| Compound | Symmetry | Functional | Result |
|---|---|---|---|
| RhPSe | Pbca, orthorhombic | r²SCAN | shortest Rh–P bond length 2.31 Å; shortest P–Se bond length 2.32 Å |
| ScVGe (scandium vanadium germanide) | P4/nmm, tetragonal | r²SCAN | density of states at the Fermi level 0.48 per eV per atom |
| Tl<sub>2</sub>Hg<sub>3</sub>Te<sub>4</sub> (thallium mercury telluride) | C2/c, monoclinic | r²SCAN+rVV10 | electric field gradient V<sub>zz</sub> at Tl 7.66 ×10²¹ V/m²; (V<sub>xx</sub> − V<sub>yy</sub>)/V<sub>zz</sub> at the Tl site 0.94 |
| Ti<sub>4</sub>SnS<sub>8</sub> (titanium tin sulfide) | R-3m, rhombohedral | r²SCAN | magnetisation μ<sub>0M</sub> 0.049 T; spin polarization P at the Fermi energy 26 % |
| CsPbRhF<sub>6</sub> (cesium lead rhodium fluoride) | Imma, orthorhombic | r²SCAN | electric field gradient V<sub>zz</sub> at Rh 10.3 ×10²¹ V/m²; (V<sub>xx</sub> − V<sub>yy</sub>)/V<sub>zz</sub> at the Rh site 0.12 |
| intermetallic CuAuZn<sub>2</sub> | Pmmn, orthorhombic | r²SCAN | mean Bader charge on copper atoms 0.06 e; mean Bader charge on gold atoms -0.86 e; mean Bader charge on zinc atoms 0.40 e |
| Ca(HSeO<sub>4</sub>)<sub>2</sub>·H<sub>2</sub>O | P2<sub>1</sub>/c, monoclinic | r²SCAN+rVV10 | electron effective mass m<sub>n</sub>* (density of states) 0.62 m₀; effective conduction band density of states (300 K) 1.2e+19 cm⁻³; ΔE to next CB 0.31 eV; effective mass of a hole (m*<sub>h</sub>) 4.4 m₀; density of states effective mass of holes 6.0 m₀; effective density of states at the valence band edge at 300 K 3.7e+20 cm⁻³ |
| Ca<sub>3</sub>MnAl<sub>3</sub>Si<sub>2</sub> (calcium manganese aluminum silicide) | P-62m, hexagonal | r²SCAN | shortest Al–Si bond length 2.69 Å; shortest Mn–Al bond length 2.78 Å; shortest Ca–Mn bond length 2.97 Å |